DFT results

Formula; Symmetry; Case; Functional; Remark; Result
the gas-phase reaction Fe(triaz)2 → Fe(triaz) + triaz; -; triaz: 1,3-diisopropyltriazenido; r2SCAN-D4//PBE0-D3(BJ); "not checked against measurements; a ground state's spin is unsure"; bond dissociation enthalpy at 298 K 382.9 kJ/mol
CuCl2 bulk phase; C2/m; etch reaction CuCl2(s) + CH4(g) → CuCl(CH3)(g) + HCl(g); r2SCAN+rVV10; -; overall reaction energy per atom removed 3.51 eV